r2SCAN gives pyrargyrite Ag₃SbS₃ a r2SCAN electronic dielectric constant of 7.92. r2SCAN predicts that CaNiPF [No. 129] has a formation energy per atom of -2.13 eV atom⁻¹. r2SCAN predicts that Li₃ZnGa₂ [No. 141] has a formation energy per atom of -0.36 eV atom⁻¹. r2SCAN gives Sc₂NSe [No. 194] a formation energy per atom of -1.93 eV atom⁻¹.